Calculated properties

We ran r2SCAN on Bi at the Σ13 (510)[001] symmetric tilt grain boundary in bcc Mo (substituting for Mo 1.6 Å from the boundary plane, one solute atom per 0.76 nm²) (remark: this method missed its lab check) and found that its segregation energy from substitutional solution in bulk molybdenum (negative when the solute is bound) is -0.67 eV.